Ge5Si3 (Cm), -1% biaxial strain in the (010) plane | Tersoff (force field) (remark: without LO-TO splitting) | maximum zone-center phonon frequency (no LO-TO splitting): 454 cm^-1